Computed values

| Compound | Case | Functional | Remark | log10 of the unblocked reaction probability per gas-surface encounter at 300 °C (no blocking by the layer) |
|---|---|---|---|---|
| the reaction CH3CH2OH* → CH2CH2OH* + H* on Ru(0001) precovered with 1.9 chd per nm² | 1.59 nm² cell, chd: 1,3-cyclohexadiene | harmonic transition-state theory on r²SCAN+rVV10//rev-vdW-DF2 | the same calculation in rev-vdW-DF2 missed its lab check on clean surfaces' barriers; any barrier to entering the layer is left out | -4.2 |
| dissociation of adsorbed O2 into 2 adsorbed O atoms on Ir(111) at a Cl precoverage of 7.8 nm⁻² | periodic surface cell of 1.03 square nanometres | harmonic transition-state theory on optB88-vdW//rev-vdW-DF2 | the same calculation in rev-vdW-DF2 missed its lab check on clean surfaces' barriers; the layer rearranges into a higher form than its reference, and a lower one may exist; the search may have missed a lower arrangement of the layer; any barrier to entering the layer is left out | 0.0 |
| reaction Mo(CH2CHCH2)Cp(CO)2* → MoCp(CO)2* + CH2CHCH2* on Mo(321) precovered with 10.8 H per nm² | periodic surface cell of 1.67 square nanometres | harmonic transition-state theory on r²SCAN+rVV10//rev-vdW-DF2 | the same calculation in rev-vdW-DF2 missed its lab check on clean surfaces' barriers; may be too fast, as any rise to the separated fragments isn't counted | 0.0 |
| the reaction H2* → 2 H* on Rh(211) precovered with 2.2 (MeCp) per nm² | 1.78 nm² cell | harmonic transition-state theory on rev-vdW-DF2 | this method missed its lab check on clean surfaces' barriers; any barrier to entering the layer is left out; no saddle, as the path falls straight to the products | 0.0 |